DFT results

crystal; symmetry; case; theory; result
orthorhombic hafnium niobium germanide (HfNbGe₄); F222; -; GGA-PBE; longest distance from Ge to its first shell of neighbours 3.424 Å
Ti2SiGe; Pmmm; -; GGA-PBEsol; longest distance from Ge to its first shell of neighbours 2.881 Å
monoclinic GeSi₂N₄; P2₁/m; +1.5% biaxial strain in the (001) plane; GGA-PBEsol; "longest distance from Ge to its first shell of neighbours 1.862 Å; strain normal to the (001) plane -1.132 %"
Ca2Pd2Ge; Fdd2; -0.5% biaxial strain in the (100) plane; GGA-PBEsol; "longest distance from Ge to its first shell of neighbours 2.508 Å; strain normal to the (100) plane 0.513 %"